[rev-vdW-DF2//r2SCAN+rVV10] AlMe2(OiPr) adsorbed on hydroxylated bixbyite Y2O3(111), with 3.1 bridging OH per nm², coverage 0.52 per nm², intact (remark: not checked against measurements; counts from the monomer, though the vapour can be largely dimers): adsorbate binding energy Eb (more negative = stronger binding) = -3.10 eV
[r2SCAN+rVV10 in VASP] 3-hexyne adsorbed on bare Ru(0001), coverage 0.99 per nm², intact (remark: this method missed its lab check): adsorbate binding energy Eb (more negative = stronger binding) = -3.59 eV
[r2SCAN+rVV10] bis(hexafluoroacetylacetonato)copper adsorbed on α-cristobalite SiO2(101) with 4.9 single silanols per nm², coverage 0.61 per nm², intact (remark: this method missed its lab check): adsorbate binding energy Eb (more negative = stronger binding) = -1.29 eV
[RPBE-D3//r2SCAN+rVV10] GaCl3 adsorbed on hydroxylated bixbyite In2O3(111), with 3.4 bridging OH per nm², coverage 0.56 per nm², intact (remark: not checked against measurements; counts from the monomer, though the vapour can be largely dimers): adsorbate binding energy Eb (more negative = stronger binding) = -2.14 eV
[optB88-vdW//rev-vdW-DF2] WH2Cp2 adsorbed on W(110) (remark: the same calculation in rev-vdW-DF2 missed its lab check; some starts fell apart, so it may be short-lived): adsorption energy ΔE_ads (exothermic negative) = -4.80 eV, formation energy relative to W(s), CH4(g) and H2(g) = 7.34 eV
[rev-vdW-DF2] hexafluoroacetylacetone (enol) adsorbed on bare TiN(100), coverage 0.86 per nm², intact (remark: the same calculation in r2SCAN+rVV10 missed its lab check; at best metastable, as a reacted form is lower in r2SCAN+rVV10): adsorbate binding energy Eb (more negative = stronger binding) = -2.71 eV
[RPBE//rev-vdW-DF2] adsorbed SiCl3N(CH3)2 on the Si termination of C49-TiSi2(021) (indexed with a < c < b) (remark: the same calculation in rev-vdW-DF2 missed its lab check): adsorption energy ΔE_ads (exothermic negative) = 0.32 eV, formation energy relative to CH4(g), NH3(g), SiH4(g), HCl(g) and H2(g) = 0.13 eV
[RPBE-D3//r2SCAN+rVV10] Hf(NEtMe)4 adsorbed on bare Ge(100), with buckled dimers (p(2×2)), coverage 0.39 per nm², intact (remark: the same calculation in r2SCAN+rVV10 missed its lab check): adsorbate binding energy Eb (more negative = stronger binding) = -1.75 eV
[r2SCAN+rVV10] Co(0001) with adsorbed SiH3(NiPr2) and no other surface species or termination layer, coverage 1.19 per nm², intact (remark: this method missed its lab check; at best metastable, as a reacted form is lower in r2SCAN+rVV10): adsorbate binding energy Eb (more negative = stronger binding) = -0.88 eV
[rev-vdW-DF2//r2SCAN+rVV10] H2O adsorbed on AlN(10-10), with one NH2 on each top Al and one H on each top N, coverage 1.08 per nm², intact (remark: not checked against measurements): adsorbate binding energy Eb (more negative = stronger binding) = -0.49 eV
[optB88-vdW//rev-vdW-DF2] MoOCl3 adsorbed on Si-terminated tetragonal MoSi2(112) (remark: the same calculation in rev-vdW-DF2 missed its lab check; some starts fell apart, so it may be short-lived): adsorption energy ΔE_ads (exothermic negative) = -3.08 eV, E_f (vs. Mo(s), HCl(g), H2O(g), H2(g)) = -3.83 eV
[RPBE] HF adsorbed on bare Ta(110), coverage 0.81 per nm², intact (remark: the same calculation in r2SCAN+rVV10 missed its lab check; at best metastable, as a reacted form is lower in r2SCAN+rVV10): adsorbate binding energy Eb (more negative = stronger binding) = -0.09 eV
[rev-vdW-DF2//r2SCAN+rVV10] H2O adsorbed on hydroxylated β-Ga2O3(010), with 5.8 terminal OH and 5.8 bridging OH per nm², coverage 0.73 per nm², intact (remark: not checked against measurements): adsorbate binding energy Eb (more negative = stronger binding) = -0.77 eV
[HSE06-D3//r2SCAN+rVV10] Zr(NMe2)4 adsorbed on Si(110), with one H on each top Si atom, coverage 0.80 per nm², intact (remark: not checked against measurements): adsorbate binding energy Eb (more negative = stronger binding) = -0.72 eV
[r2SCAN+rVV10] Cu(111) with adsorbed SiBr4 and no other surface species or termination layer, coverage 1.14 per nm², intact (remark: this method missed its lab check; at best metastable, as a reacted form is lower in r2SCAN+rVV10): adsorbate binding energy Eb (more negative = stronger binding) = -0.70 eV
[RPA@PBEsol//r2SCAN+rVV10] NH3 on clean GaN(10-10), coverage 1.01 per nm², intact (remark: not checked against measurements): adsorbate binding energy Eb (more negative = stronger binding) = -1.47 eV
[ωB97M-V//r2SCAN+rVV10] H2S adsorption complex on hydroxylated rutile SnO2(110) (4.7 terminal OH/nm², 4.7 bridging OH/nm²), coverage 0.78 per nm², intact (remark: not checked against measurements; depends on the slab's thickness): adsorbate binding energy Eb (more negative = stronger binding) = -0.32 eV
[rev-vdW-DF2//r2SCAN+rVV10] N2 on the (0001) face of β-Si3N4 with surface densities of 6.0 nm⁻² F and 6.0 nm⁻² NH, coverage 0.67 per nm², intact (remark: not checked against measurements): adsorbate binding energy Eb (more negative = stronger binding) = -0.14 eV
[r2SCAN+rVV10//rev-vdW-DF2] C2H2 adsorbed at the (011) face of IrSi with Si termination (axis convention b < a < c) (remark: the same calculation in rev-vdW-DF2 missed its lab check): adsorption energy ΔE_ads (exothermic negative) = -2.60 eV, ΔE_form (ref. CH4(g) and H2(g)) = 2.31 eV
[r2SCAN+rVV10] CHF3/anatase TiO2(101) adsorption system with a bare substrate, coverage 0.86 per nm², intact (remark: not checked against measurements): adsorbate binding energy Eb (more negative = stronger binding) = -0.52 eV
[RPBE-D3//r2SCAN+rVV10] Ta(NtBu)(NEt2)3 adsorbed on bare InP(110), coverage 0.51 per nm², intact (remark: the same calculation in r2SCAN+rVV10 missed its lab check): adsorbate binding energy Eb (more negative = stronger binding) = -1.17 eV
[RPBE//rev-vdW-DF2] HCl adsorbed on the Rh(111) surface (remark: the same calculation in rev-vdW-DF2 missed its lab check): adsorption energy ΔE_ads (exothermic negative) = 0.16 eV
[RPBE-D3//r2SCAN+rVV10] SiCl4 on fluorinated monoclinic ZrO2(-111) with 18.0 F/nm², coverage 0.75 per nm², intact (remark: not checked against measurements; the surface is metastable, as it has a lower form): adsorbate binding energy Eb (more negative = stronger binding) = -0.37 eV
[HSE06-D3//r2SCAN+rVV10] CoCp2 adsorbed on hydroxylated hexagonal La2O3(0001), with 10.0 OH per nm², coverage 0.83 per nm², intact (remark: not checked against measurements; one of several forms of this termination; the surface is metastable, as it has a lower form): adsorbate binding energy Eb (more negative = stronger binding) = -0.94 eV